With LDA, we obtain for ZnGaSnBi3 (#44) a D(E) averaged from about 0.2 eV below to about 0.2 eV above E_F of 0.140 states/eV per atom.